First-principles data

Within r2SCAN, the (20-21) surface of ThPtAl in P-62m is found to have a surface energy per unit area of 1.48 J/m^2.

Within r2SCAN, Ce3GeTe2 in C2/m is found to have a formation energy from the elements of -1.54 eV atom⁻¹.